First-principles data

short-circuited Mo(110)/Hf0.5Zr0.5O2(001)/Mo(110) capacitor with a polar Pca2_1 film, 8 cation planes thick, ordered alloy, bcc Mo strained to fit the film, abrupt single-domain model, polarization counted from cubic fluorite, with W in place of the metal of the electrode's first plane at its top interface, polarized away from the top interface, at the interface that the polarization points away from
functional: r2SCAN+rVV10
remark: not checked against measurements
areal density of contacts from the film's O to the electrode's W: 18.9 per nm²
shortest length of contacts from the film's O to the electrode's W: 2.07 Å
mean length of contacts from the film's O to the electrode's W: 2.18 Å
areal density of contacts from the film's Zr to the electrode's W: 13.9 per nm²
shortest length of contacts from the film's Zr to the electrode's W: 2.93 Å
mean length of contacts from the film's Zr to the electrode's W: 3.41 Å